Crystal  Symmetry  Case  Theory  Remark  Distance from Au to Ge (the 4 nearest Ge) [Å]
zinc blende Ge0.5Si0.5  F-43m, #216  Au dopant on a Si site (AuSi), ordered structure, +1 charge state  DFT (PBEsol)  rough, as its electronic state depends on the k-points  2.48